Calculated properties

Crystal, Symmetry, System, Method, Average lattice thermal conductivity at 300 K [W/(m K)], in-plane (⊥ c) lattice thermal conductivity at 300 K [W/(m K)], Phonon thermal conductivity along the c-axis at 300 K [W/(m K)], "Isotopically pure lattice thermal conductivity κ_pure at 300 K, averaged over x, y and z [W/(m K)]"
magnesium cyanamide, P6_3/mmc, -, PET-MAD-S 1.6 (machine-learned potential), 22.54, 21.54, 24.54, 23.32
chalcopyrite beryllium silicon nitride, I-42d, at 2.5 GPa, PET-OMat-S (machine-learned potential), 169.9, 162.4, 184.7, 177.7